Simulation summary

## Ta2NiSe5, freestanding sheet
PBE results
workfunction: 5.0 eV

## InGa2As3 in Imm2, +0.5% biaxial strain in the (010) plane
HSEsol results
calculated E_gap: 0.8 eV

## TiCoNiSi6 in P3m1
r2SCAN results
density of states within about 0.2 eV of the Fermi energy: 0.240 states/eV per atom

## Na2LiS3 in Amm2, (001) in-plane biaxial strain of +2%
SevenNet-l3i5 (machine-learned potential) results
mean atomic volume: 22 Å^3/atom

## VTaO4 in Cmmm, uniaxial [001] strain of +1.2%
PBE results
degree of spin polarisation around E_F: 97.04 %
maximum atom-resolved spin moment: 1.776 Bohr magnetons
E_strain: 1.727 meV/atom
uniaxial stress (+ tensile, − compressive): 3.435 GPa

## Ge3Si in R3m
r2SCAN results
remark: doubtful
electron effective mass: 0.16 m_e

## InSbSeTe2 in R3m, uniaxial [1-100] strain of +0.75%
PBE+D3(BJ) results
lattice parameter a: 4.207 Å
c lattice constant: 28.49 Å
mass density: 6.541 g/cm³
mean nearest-neighbor separation: 2.900 Å
shortest In–X distance (X in the first shell): 2.754 Å
distance from indium to the furthest atom in its first coordination sphere: 3.085 Å

## Ba3SrZr2O8 in Amm2
rigid-ion Morse (force field) results
mean atomic volume: 17 Å^3/atom

## Ag2In2SeTe3 in C2, +2.4% biaxial strain in the (001) plane
r2SCAN results
calculated E_g (direct): 0.381 eV

## MnNi2Al in Fm-3m, -3% uniaxial strain along [001]
PBEsol results
mass density: 7.123 g/cm³
mean nearest-neighbor separation: 2.472 Å
shortest Al–X distance (X in the first shell): 2.472 Å
distance from aluminum to the furthest atom in its first coordination sphere: 2.472 Å
average Poisson strain: 1.410 %

## Pb2ZrRuO6 in P4/mmm
PBEsol results
density of states within about 0.2 eV of the Fermi energy: 0.344 states/eV per atom
degree of spin polarisation around E_F: -5.20 %

## SrCd2P2 in P-3m1
SevenNet-0 (machine-learned potential) results
lowest zone-center optical phonon frequency (negative if imaginary): 67.72 cm^-1